Calculated properties

When TiSn₅O₁₂ (No. 7) (start: r²SCAN, carriers: electrons) is calculated with G0W0@r2SCAN, with spin-orbit coupling where it matters, averaged at 300 K, over all directions, the average electron effective mass (G0W0) is 0.33 m_e.

We ran G0W0@r2SCAN, with spin-orbit coupling where it matters, averaged at 300 K, over all directions on TlYSe₄ (No. 140) (start: r²SCAN, carriers: electrons) and found that its average electron effective mass (G0W0) is 0.42 m_e.

We ran G0W0@r2SCAN, with spin-orbit coupling where it matters, averaged at 300 K, over all directions on In₂SiSe (No. 122) (start: r²SCAN, carriers: electrons) and found that its average electron effective mass (G0W0) is 0.07 m_e.

We ran G0W0@r2SCAN, with spin-orbit coupling where it matters, averaged at 300 K, over all directions on Pd₂HfSe₂S₄ (No. 164) (start: r²SCAN, carriers: electrons) and found that its average electron effective mass (G0W0) is 0.86 m_e.

We ran G0W0@r2SCAN, with spin-orbit coupling where it matters, averaged at 300 K, over all directions on PtGeS (No. 198) and found that its average electron effective mass (G0W0) is 2.10 m_e.

When ZnInGaGeAs₄ (No. 7) is calculated with G0W0@r2SCAN, with spin-orbit coupling where it matters, averaged at 300 K, over all directions, the average electron effective mass (G0W0) is 0.05 m_e.

We ran G0W0@r2SCAN, with spin-orbit coupling where it matters, averaged at 300 K, over all directions on Pd₂HfS₆ (No. 156) and found that its average electron effective mass (G0W0) is 0.61 m_e.

We ran G0W0@r2SCAN, with spin-orbit coupling where it matters, averaged at 300 K, over all directions on Nb₂Se₉ (No. 2) and found that its average electron effective mass (G0W0) is 1.31 m_e.

When Na₄CdP₂ (No. 166) is calculated with G0W0@r2SCAN, with spin-orbit coupling where it matters, averaged at 300 K, over all directions, the average electron effective mass (G0W0) is 0.22 m_e.

When ZnIn2Ga2As4Te (R3m) is calculated with G0W0@r2SCAN, with spin-orbit coupling where it matters, averaged at 300 K, over all directions, the average electron effective mass (G0W0) is 0.05 m_e.

When Cd₂GaF₇ (No. 62) (start: r²SCAN, carriers: electrons) is calculated with G0W0@r2SCAN, with spin-orbit coupling where it matters, averaged at 300 K, over all directions, the average electron effective mass (G0W0) is 0.43 m_e.

We ran G0W0@r2SCAN, with spin-orbit coupling where it matters, averaged at 300 K, over all directions on wolframite-type GaTaO₄ and found that its average electron effective mass (G0W0) is 0.97 m_e.

When Na₄ZnP₂ (No. 166) is calculated with G0W0@r2SCAN, with spin-orbit coupling where it matters, averaged at 300 K, over all directions, the average electron effective mass (G0W0) is 0.23 m_e.

We ran G0W0@r2SCAN, with spin-orbit coupling where it matters, averaged at 300 K, over all directions on rhombohedral Al₄C₃ and found that its average electron effective mass (G0W0) is 0.37 m_e.

We ran G0W0@r2SCAN, with spin-orbit coupling where it matters, averaged at 300 K, over all directions on Ga₂GeSe (No. 122) and found that its average electron effective mass (G0W0) is 0.07 m_e.

When Ba₂BiAlO₆ (No. 225) (start: HSE06, carriers: electrons) is calculated with G0W0@HSE06, with spin-orbit coupling where it matters, averaged at 300 K, over all directions, the average electron effective mass (G0W0) is 0.21 m_e.